DFT results

r²SCAN+rVV10 gives Cu/Cu(111), single adatom at a B-type step with alternating Cu and Sn edge atoms (remark: this method missed its lab check on metal adatoms; the added element's arrangement is assumed; one such structure, met by chance) an E_ads (free-atom reference) after it has entered or rearranged the surface of -3.772 eV.